Calculated properties

Nb2Fe3Pt3 (Pmmm)
functional: DFT (PBEsol)
DOS near EF (about ±0.2 eV): 0.646 states/eV per atom
spin polarisation of the electronic states near the Fermi level: -56.34 %
highest spin moment of any atom: 2.249 Bohr magnetons